the formation of COOH* and H* from HCOOH* on the Ru(10-15) slab with EtCp preadsorbed at a surface density of 1.8 nm⁻² (periodic surface cell of 1.69 square nanometres) was studied in optB88-vdW//rev-vdW-DF2 (remark: the same calculation in rev-vdW-DF2 missed its lab check on clean surfaces' barriers; the clean surface was searched harder than the layer; the saddle is mainly another motion than the bond's breaking; the clean surface's cell may differ in width; the clean surface's value is doubtful), where its transition-state destabilisation relative to the clean surface, both energies referenced to the gas (positive = less stable) equals -0.06 eV.